We ran r²SCAN+D3(BJ) on antimony arsenide (Pmma, #51) (Pmma order with 33% unlike pairs) and found that its total-energy difference E − E(ordered Imm2) is 78.89 meV atom⁻¹.